Computed values

Within ωB97M-V//ωB97X-D3(BJ), the gas-phase dissociative ionization e⁻ + MnCp(C2Me2)(CO) → MnCp(C2Me2) + CO⁺ + 2 e⁻ (C2Me2: 2-butyne) (remark: not checked against measurements; a ground state's spin is unsure) is found to have a minimum energy thermochemically required for the reaction at 0 K of 14.47 eV.
Within HSE06, interstitial O near the interface of Al2O3 on cation-terminated In0.5Ga0.5As(001) (0.7 Å into the In0.5Ga0.5As from interface 2, the lower cation-terminated (001) face of In0.5Ga0.5As against Al2O3, bonded to 1 Al + 1 Ga + 1 In at charge 0, bonded to 1 Al + 1 Ga at charge -2) (remark: one site in one model; one charge is only metastable; the defect moves or rebonds away from this site; not converged with the cell's size; this method missed its lab check; includes rebonding) is found to have a ΔQ (0/-2) of 23.1 amu^½ Å.
Within optB88-vdW//rev-vdW-DF2, the reaction Pt(CH3)3(Cp)* → Pt(cyclo[CCHCHCHCH])(CH3)3* + H* on Si-terminated PtSi(011) (axes b < a < c) precovered with 3.8 N(CH3)2 per nm² (1.58 nm² cell) (remark: the same calculation in rev-vdW-DF2 missed its lab check on clean surfaces' barriers; it binds differently on the clean surface) is found to have a change in transition-state energy from the clean surface, with both energies relative to the gas of 0.55 eV.
interstitial Co in amorphous As2Se3 (Fermi level at mid-gap) was studied in HSE06 on r2SCAN geometries (remark: the same calculation in r2SCAN missed its lab check; a learned potential made the glass; the guest binds to a flaw of the glass in some cells; this method may prefer other sites), where its stable charge state q equals 0.00 e.
Within binary-encounter-Bethe (BEB) theory on G0W0 levels//ωB97X-D3(BJ), gaseous Si(OMe)3(OtBu) (name: (tert-butoxy)trimethoxysilane) (remark: not checked against measurements) is found to have an electron-impact total ionization cross section (TICS) at 12 eV of 0.446 Å², an electron-impact total ionization cross section (TICS) at 15 eV of 2.83 Å², an electron-impact total ionization cross section (TICS) at 20 eV of 9.17 Å², an electron-impact total ionization cross section (TICS) at 30 eV of 19.0 Å², an electron-impact total ionization cross section (TICS) at 50 eV of 27.7 Å² and an electron-impact total ionization cross section (TICS) at 70 eV of 30.0 Å².
Within r²SCAN, N replacing O, plus added H, near the interface of an amorphous Al2O3 layer on amorphous InGaZnO4 (2.7 Å into the amorphous Al2O3 from interface 1) (remark: one site in one model; includes a wider rearrangement of the stack; an unsure charge correction; its depth differs with its charge; the passivant doesn't stay bonded at the defect; not checked against measurements) is found to have a passivation reaction energy at the midgap Fermi level of amorphous InGaZnO4, chemical potential set by H2 molecules (negative if exothermic) of -1.59 eV.
Within HSE06-D3(BJ)//r2SCAN+rVV10, the reaction OH* + aniline → NHPh* + H2O (surface group's replacement) on hydroxylated hexagonal La2O3(0001) (10.0 OH nm⁻²) (1.20 nm² cell) (remark: not checked against measurements; the product isn't quite the equation's) is found to have an E(separated products) − E(separated reactants) of 0.37 eV, an energy change from separated reactants to products still adsorbed on the surface of -0.41 eV and an energy needed to release the adsorbed product into the gas phase of 0.77 eV.
Within optB88-vdW//rev-vdW-DF2, the reaction Zr(CH3O)(MeCp)2* → Zr(CH3O)(MeCp)* + (MeCp)* on Si-terminated ZrSi2(021) (axes c < a < b) (remark: the same calculation in rev-vdW-DF2 missed its lab check; a much lower path may exist) is found to have an intrinsic activation energy of the surface step, from the adsorbed reactant of 1.13 eV.
Within r2SCAN on r2SCAN+rVV10 geometries, a Mo atom (bonded to 6 F, and to O of the surface) of intact adsorbed MoF6 on amorphous HfO2 with 6.7 F atoms/nm² (coverage 0.84 per nm²) (remark: one small patch, and a learned potential made the glass; the surface is metastable, as it has a lower form; a bond of the surface opens; less sure, as electrons probably drifted into a level that the hole pulls down) is found to have a Bader charge of Mo with the core hole (hole charge included) of 2.75 e and a Bader electron gain ΔN of the adsorbate in response to core ionization (overestimates the transferred charge) of 0.69.
Within PBEsol, rocksalt MgO with 2 Ti_Mg and 4 Li_Mg per 16 f.u. (lowest arrangement found, stress-free, space group C2/m, pseudocubic axes a ≤ b ≤ c) (remark: the same calculation in PBEsol on the r2SCAN+rVV10 structure missed its lab check) is found to have an ion-clamped dielectric constant in the a direction of 3.70, a high-frequency relative permittivity ε_∞ in the b direction of 3.70 and an electronic (ion-clamped) permittivity along c of 3.73.
Rh(CH2CHCH2)3 on O-precovered Rh(211) (7.9 O/nm²) (1.78 nm² cell) was studied in RPBE//rev-vdW-DF2 (remark: the same calculation in rev-vdW-DF2 missed its lab check on clean surfaces; an adsorbed state may be short-lived; it may split as it lands; it binds differently on the clean surface), where its adsorption energy difference from the bare surface (positive if weaker) equals 2.51 eV.
Within LC-ωPBE-D3(BJ)/SMD//B3LYP-D4, the Ti-O bond-breaking reaction in wet etching of Ti silicate by aqueous HF (cluster model Ti(OSiH3)2(OH)-OSiH3) (3 further explicit waters, etchant at 1 mol/L, a path on which the metal first binds the new group) (remark: this method missed its lab check; includes the metal's uptake of water; the metal may hold too few waters; forms with a further bridge, which can be much lower, were left out) is found to have a ΔG of the reactant complex vs. separated reactants (25 °C) of 8.8 kJ mol⁻¹, a Gibbs free energy difference ΔG at 25 °C of transition state 1 (Ti-F formation accompanied by H transfer) with respect to the sum of the isolated reactants of 34.7 kJ mol⁻¹, a relative free energy ΔG of IM1 at 25 °C (bond still intact, new ligand other than water at the metal centre, separated reactants taken as zero) of -26.8 kJ mol⁻¹, a relative Gibbs energy of TS2 (hydrogen transfer, 25 °C, separated reactants as zero) of 14.3 kJ mol⁻¹, a ΔG(IM2) relative to isolated reactants (bond unbroken, new metal-bound group other than H₂O, T = 25 °C) of -2.1 kJ mol⁻¹ and a ΔG‡ for Ti-O bond cleavage via TS3 measured from the separated reactants at 25 °C of 22.8 kJ mol⁻¹.
Within r2SCAN+rVV10, a freestanding ZrO2 membrane with (001) faces and 6 cation layers, derived from the polar oIII polymorph (Pca2_1) (polar axis c, 1×2 cell, with 2 × (OH⁻ added on the positive face and H⁺ added on the negative face), doped with 2 Sc for Zr and 1 O vacancy per 53 Å² cell, dopants in the outermost cation layer at the polarization's positive face) (remark: not checked against measurements; includes a lasting rearrangement of the host) is found to have a Sc substitution energy, bixbyite-structure Sc2O3 consumed and monoclinic ZrO2 produced of 0.037 eV per Sc.
the gas-phase dissociative electron attachment e⁻ + WCl5(OSiMe3) → WCl4(OSiMe3)⁻ + Cl was studied in PBE0-D3(BJ)//ωB97X-D3(BJ) (remark: not checked against measurements), where its minimum energy thermochemically required for the reaction at 0 K equals -0.35 eV.
Within r2SCAN with HSE06 band edges, B-site Ru in cubic BAs (No. 216) (remark: unreliable, as a larger cell changes the relaxation energy greatly) is found to have a relaxation energy E_rel (hole capture, initial charge 0) of 0.28 eV.
Within ωB97M-V/C-PCM//B3LYP-D4, the aqueous cleavage of the B-N bond of B(NH2)2-NHB(NH2)2 (a cluster model of boron nitride) by water (3 further explicit waters, in pure water, associative path) (remark: this method missed its lab check) is found to have a Gibbs free energy of the product complex relative to the separated reactants at 25 °C of -7.8 kJ mol⁻¹.
Within r2SCAN molecular dynamics, the Sb PKA in AlSb (No. 216) (bonded to 4 Al, 144-atom cell at 0 K, kicked along [-0.2 -1 -0.57], 29° from pointing at a bonded neighbour, on a line that passes 1.3 Å from the Al atom 2.3 Å ahead, one trajectory after a recoil of 17.2 eV) is found to have a PE at 75.99 fs, referenced to the perfect lattice of 9.82 eV, a PE at 117.63 fs, referenced to the perfect lattice of 12.21 eV, a PE at 171.2 fs, referenced to the perfect lattice of 13.79 eV, a PE at 258.86 fs, referenced to the perfect lattice of 13.44 eV, a PE at 385.47 fs, referenced to the perfect lattice of 10.68 eV and a PE at 577.49 fs, referenced to the perfect lattice of 10.10 eV.
The band of the bend of OH bonded to Ga and In (the 3rd highest in wavenumber of 3 such; one mode per cell) at the reacting site after the step O-H* + MoO2Cl2 → O-MoO2Cl* + HCl on amorphous InGaZnO4 with 6.9 OH/nm² (1.2 nm² cell) was studied in rev-vdW-DF2 (remark: not checked against measurements; one small patch, and a learned potential made the glass; the product may have lower forms), where its per-cell infrared absorption intensity for light polarized normal to the surface equals 3.0 km/mol.
SiH2 adsorbed at 2.9 PF3 nm⁻² precoverage on the Ni-terminated δ-Ni2Si(100) surface (axes b<a<c) (1.05 nm² cell) was studied in rev-vdW-DF2 (remark: the layer rearranges into a higher form than its reference, and a lower one may exist), where its total net Bader charge summed over the adsorbate atoms equals 0.24 e, its work function shift upon adsorption equals -0.08 eV and its highest harmonic wavenumber of the adsorbate equals 2100 1/cm.
Within rev-vdW-DF2, one W atom on free-standing monolayer 1H-TaS2 with one S vacancy in the upper face (remark: not checked against measurements) is found to have a barrier to cross the sheet from its most stable binding site of 1.99 eV.
CdS (P63mc) (wurtzite structure, in shear on (0001) along [2-1-10], other stresses relaxed) was studied in r²SCAN, where its normal strain ε_n across the shear plane at γ = 1.4% equals 0.0 %, its normal strain ε_n across the shear plane at γ = 3.5% equals 0.0 %, its normal strain ε_n across the shear plane at γ = 7% equals 0.0 %, its normal strain ε_n across the shear plane at γ = 10.5% equals 0.0 %, its normal strain ε_n across the shear plane at γ = 14% equals 0.0 % and its normal strain ε_n across the shear plane at γ = 17.5% equals 0.0 %.
Within RPBE + harmonic transition-state theory on rescaled rev-vdW-DF2 geometries and vibrations, inward diffusion of N at the Si-terminated IrSi(011) surface (axes b < a < c, the most weakly bound atom of an adsorbed layer of 5.1 N atoms/nm² (4 per cell), with the others left on the surface, from its most stable site on the surface to that up to 2.15 Å deep) (remark: not checked against measurements; the layer reconstructs the surface, and other reconstructions may be lower; metastable, as a structure with two adatoms bonded lies lower; a whole plane shifted sideways, so it may depend on the slab's size; the saddle leads to a state with another adatom moved) is found to have a log10 k (k in s⁻¹) at 200 °C of -13.9, a log10 k (k in s⁻¹) at 300 °C of -9.2 and a log10 k (k in s⁻¹) at 400 °C of -5.9.
The ligand transfer F* + SiCl3(CH3) → Cl* + SiFCl2(CH3), which hands Cl to a top Li atom (originally bonded to 5 F) on LiF (100) (1.18 nm² cell) was studied in r2SCAN+rVV10 (remark: not checked against measurements), where its pre-reaction adsorption energy, negative for a bound state equals -0.40 eV, its reaction energy with products still adsorbed, relative to the separated reactants equals 0.52 eV and its overall reaction energy for the lowest-energy surface structure found, separated reactants to separated products equals -0.23 eV.
Within r2SCAN+rVV10, CF4 adsorbed on germanium (100)-(2×1) with one OH and one H on every dimer, the OH groups lined up on the same side of the row (coverage 0.78 per nm², intact) (remark: not checked against measurements) is found to have an E_ads (negative for stable adsorption) of -0.27 eV.